DFT results

SevenNet-0 (machine-learned potential) predicts that TiCu2 (Cmcm) (+0.75% uniaxial strain along [001]) has an energy relative to the unstrained cell of 0.189 meV/atom and a uniaxial stress, positive in tension of 0.598 GPa. PET-OMat-S (machine-learned potential) gives Pd4AuCuSn2 (Pmmm) a formation energy of -0.37 eV per atom. WC predicts that MgTl2P2 (P63/mmc) has a calculated band gap of 0.00 eV. HSE06+D3(BJ) predicts that C15H10O2 (P-1) (at 1 GPa) has a calculated band gap of 2.42 eV.